Simulation summary

[LDA] TiPI (P3m1), sheet, 1 layer (remark: doubtful): electron affinity (EA) = 3.9 eV